{"formula": "hydroxylated MgO(111) surface with 13.1 bridging OH groups per nm²", "case": "F atom (in C2F3O2; bonded to C; accepting an H bond from O; one of 3 alike) of the adsorbed product of the step OH* + CF3COOH → O2CCF3* + H2O, adsorbate coverage of 1.09 per nm²", "xc": "HSE06 ΔSCF on r2SCAN+rVV10 geometries", "remark": "not checked against measurements; the product may have lower forms", "ΔE_B(F 1s) relative to C-bonded F in CF3COOH gas [eV]": -2.80}
{"formula": "amorphous Al2O3 with 7.2 OH per nm²", "case": "F atom (in CHF2; bonded to C; one of 2 alike) of reacted CF2 (turned into CH2F2O (with H2O from the slab, with no bond to the surface)), coverage 0.90 per nm²", "xc": "r2SCAN ΔSCF on r2SCAN+rVV10 geometries", "remark": "not checked against measurements; one small patch, and a learned potential made the glass; the surface is metastable, as it has a lower form; other products may be lower", "ΔE_B(F 1s) relative to C-bonded F in CF2 gas [eV]": -2.03, "ΔBE_initial(F 1s) vs. F bonded to C in CF2(g) [eV]": -0.94, "F 1s BE shift due to final-state effects, referenced to F bound to C in CF2 vapor [eV]": -1.09}
{"formula": "Ru(0001)-(2×2) with 0.25 ML of O in hcp sites", "case": "F atom (bonded to Ru of the surface; one of 3 alike) of reacted ClF3 (split into Cl (on Ru) and 3 × F (on Ru)), adsorbate coverage of 0.99 per nm²", "xc": "RPBE ΔSCF on r2SCAN+rVV10 geometries", "remark": "not checked against measurements; other products may be lower", "F 1s binding energy shift relative to the average over inequivalent F atoms bonded to Cl in gas-phase ClF3, with the adsorbate-free surface's work function added [eV]": -5.89}
{"formula": "hydroxylated monoclinic HfO2(-111), with 2.3 terminal OH and 2.3 bridging OH per nm²", "case": "F atom (bonded to C; one of 5 alike) of intact adsorbed hexafluoroacetylacetone (enol), coverage 0.76 per nm²", "xc": "r2SCAN ΔSCF on r2SCAN+rVV10 geometries", "remark": "not checked against measurements; at best metastable, as a reacted form is lower; a bond of the surface opens", "shift in fluorine 1s binding energy from that of fluorine bonded to carbon in Hhfac vapor at 1.34 Å from the neighboring heavy atom [eV]": -0.98, "initial-state part of the F 1s shift (relative to F bonded to C in gaseous Hhfac, 1.34 Å from its heavy neighbour) [eV]": 0.07, "final-state (screening) part of the F 1s shift (relative to F bonded to C in gaseous Hhfac, 1.34 Å from its heavy neighbour) [eV]": -1.05}
{"formula": "Si(100)-(2×1) slab with one NH2 at the same end of every dimer in a row and one H at the opposite end", "case": "F atom (bonded to Si of the surface; one of 2 alike) of reacted F2 (split into 2 × F (on Si)), adsorbate coverage of 0.85 per nm²", "xc": "PBEsol ΔSCF on r2SCAN+rVV10 geometries", "remark": "not checked against measurements; other products may be lower", "F 1s core-level shift (CLS) from F bonded to F in the free F2 molecule [eV]": -7.00}
{"formula": "amorphous SiO2 with 4.1 OH per nm²", "case": "F atom (in F3W; bonded to W; accepting an H bond from O; one of 3 alike) of the adsorbed product of the step O-H* + (O)2WF4* → (O)3WF3* + HF (earlier: WF6 binds at O-H and loses F as HF, then the grafted group loses F as HF to another O-H), coverage 0.69 per nm²", "xc": "PBEsol ΔSCF on r2SCAN+rVV10 geometries", "remark": "not checked against measurements; one small patch, and a learned potential made the glass; the surface is metastable, as it has a lower form; the product may have lower forms", "ΔE_B(F 1s) relative to W-bonded F in WF6 gas [eV]": -1.82}
{"formula": "CaF2", "sg": "Fm-3m", "case": "F vacancy (V_F), charge +1, atom: F with 4 Ca at 2.30 to 2.50 Å, 2.5 Å from the defect", "xc": "r2SCAN ΔSCF", "remark": "such values missed their lab check, which had only other elements", "binding-energy shift of the F 1s photoemission peak from its position in the defect-free material [eV]": 0.67, "initial-state component of the fluorine 1s XPS chemical shift, referenced to the defect-free host [eV]": 0.70, "final-state term of the F 1s CLS (referenced to the defect-free bulk) [eV]": -0.03}
{"formula": "clean W(110) surface", "case": "F atom (bonded to 2 W of the surface) of the adsorbed product of the step MoF6 → MoF5* + F*, adsorbate coverage of 0.88 per nm²", "xc": "PBEsol ΔSCF on r2SCAN+rVV10 geometries", "remark": "not checked against measurements; the product may have lower forms", "F 1s core-level shift (CLS) from F bound to Mo in gas-phase MoF6 after conversion to the vacuum scale by adding the adsorbate-free surface's work function [eV]": -3.71}
{"formula": "hydroxylated wz-ZnO(0001) (5.6 μ-OH nm⁻²)", "case": "F atom (in F5W; bonded to W; one of 4 alike) of the adsorbed product of the step O-H* + WF6 → O-WF5* + HF, adsorbate coverage of 0.92 per nm²", "xc": "r2SCAN ΔSCF on r2SCAN+rVV10 geometries", "remark": "not checked against measurements; the slab has an unscreened polarization field; the product may have lower forms; less sure, as electrons probably drifted into a level that the hole pulls down", "ΔE_B(F 1s) relative to W-bonded F in WF6 gas [eV]": -6.08, "F 1s BE shift due to final-state effects, referenced to F bound to W in WF6 vapor [eV]": -1.27}
{"formula": "(2×2) phase of fcc-site O on Ir(111) at 1/4 ML coverage", "case": "F atom (bonded to W, and to Ir of the surface; one of 2 alike) of intact adsorbed WF6, adsorbate coverage of 0.98 per nm²", "xc": "RPBE ΔSCF on r2SCAN+rVV10 geometries", "remark": "not checked against measurements; partly dissociated, with a bond stretched by over 18%; a bond of the surface opens", "F 1s core-level shift (CLS) from F bound to W in gas-phase WF6 after conversion to the vacuum scale by adding the adsorbate-free surface's work function [eV]": -4.54}
{"formula": "TiN(111), with a full layer of O in the places of the next N, and H on one O in three", "case": "F atom (in C4HF5, which has no bond to the surface; bonded to C; F-C 1.34 Å) of reacted hexafluorobutadiene (split into C4HF5 (with H from the slab, with no bond to the surface) and HF (with H from the slab, with no bond to the surface)), coverage 1.08 per nm²", "xc": "r2SCAN ΔSCF on r2SCAN+rVV10 geometries", "remark": "not checked against measurements; an idealized termination; other products may be lower; a charge-transfer final state, so the main line may lie higher", "F 1s binding energy shift relative to F bonded to C in gas-phase C4F6 (1.35 Å from its heavy neighbor), with the adsorbate-free surface's work function added [eV]": -2.88, "final-state (screening) part of the F 1s shift (relative to F bonded to C in gaseous C4F6, 1.35 Å from its heavy neighbour, after adding the adsorbate-free surface's work function) [eV]": -0.80}
{"formula": "bare (110) face of RuAl", "case": "F atom (bonded to Al and Ru of the surface; one of 2 alike) of reacted F2 (split into 2 × F (on Al and Ru)), adsorbate coverage of 1.00 per nm²", "xc": "RPBE ΔSCF on r2SCAN+rVV10 geometries", "remark": "not checked against measurements; other products may be lower", "ΔBE(F 1s) relative to F-bonded F in F2 gas, after adding the adsorbate-free surface work function Φ [eV]": -7.92}